Calculated properties

an O vacancy near the interface of amorphous SiO2 on β-Ga2O3(-201), 3.0 Å into the β-Ga2O3 from interface 2, at a site bonded to 4 Ga | HSE (remark: one site in one model; a metastable level; this method missed its lab check) | transition level above valence band of β-Ga2O3 (+1/0): 2.68 eV | transition level below conduction band of β-Ga2O3 (+1/0): 1.52 eV | transition level above valence band of amorphous SiO2 (+1/0): 3.06 eV | transition level below conduction band of amorphous SiO2 (+1/0): 4.41 eV
an O vacancy near the interface of amorphous Al2O3 on β-Ga2O3(-201), 3.7 Å into the amorphous Al2O3 from interface 1, at a site bonded to 3 Al | HISS (remark: one site in one model; a lower structure may be missing; the same calculation in HSE06 missed its lab check) | transition level above valence band of β-Ga2O3 (+2/0): 5.03 eV